Simulation summary

Q: What does HSE06 give for O_3c vacancy with one Ti neighbor in HfO2 under Δμ(O) = −3 eV (remark: Fermi level 2 eV below the conduction edge)?
A: The formation energy E_f is 2.65 eV.